First-principles data

C1 Hf8 N5 in P1, #1, substitutional oxygen impurity at the nitrogen site (site 4 of 5), substitution level 1/10 by HSE06 (remark: doubtful: the cells may differ in a second way, such as a distortion that only some of them made, so their differences needn't come from the stated change) → D(E) averaged from about 0.4 eV below to about 0.4 eV above EF 0.329 states/eV per atom
Ba1 Ga1 P1 Zn2 in I4mm, #107, neutral gallium-on-zinc antisite, 25 atoms/cell by r2SCAN → D(E) averaged from about 0.4 eV below to about 0.4 eV above EF 0.178 states/eV per atom
Si3 Sn1 in C2/m, #12 by LDA → D(E) averaged from about 0.4 eV below to about 0.4 eV above EF 0.194 states/eV per atom
Mg10 Sc1 Zn2 in P-1, #2, dopants far apart by LDA → D(E) averaged from about 0.4 eV below to about 0.4 eV above EF 0.417 states/eV per atom, E_int of the pair (< 0 for attraction) -0.081 eV
Al10 Cu1 Ir1 W4 in P4/mmm, #123 by PBEsol → D(E) averaged from about 0.4 eV below to about 0.4 eV above EF 0.384 states/eV per atom
Ir1 Si1 Ti1 in P31m, #157 by HSE06 → D(E) averaged from about 0.4 eV below to about 0.4 eV above EF 0.348 states/eV per atom
Mn8 Ta1 Zr3 in Cm, #8, substitutional rhenium impurity at the manganese site (site 3 of 4), substitution level 1/24 by r2SCAN (remark: doubtful) → D(E) averaged from about 0.4 eV below to about 0.4 eV above EF 0.818 states/eV per atom, spin polarisation near the Fermi level 7.60 %, net magnetic moment of the simulation cell (spin only) 27.69 μB, largest single-site spin moment (m_max) 3.205 μB
Ru5Ni2Pt in Cm by r2SCAN → D(E) averaged from about 0.4 eV below to about 0.4 eV above EF 1.224 states/eV per atom, alloy formation enthalpy from the C2/m parent compounds Ru₅Pt₃ and Ru₅Ni₃ 3.701 meV/atom